DFT results

According to r²SCAN+rVV10 on r²SCAN geometries, (100) cleavage through a layer of interstitial F in Mo in Im-3m (2.52 F per nm² or 1 per 4 primitive cells of the plane, neutral cell, cut between atomic planes 1.58 Å apart) (remark: not checked against measurements; r2SCAN probably overstates the clean faces' magnetism) has a change in relaxed work of separation per F atom (bulk-to-surface segregation energy, negative if embrittling) of -5.97 eV, a change in relaxed work of separation ΔW_sep/W_sep,0 relative to the pure crystal of -32.2 % and a relaxed W_sep (total for the two surfaces) of 5.08 J/m².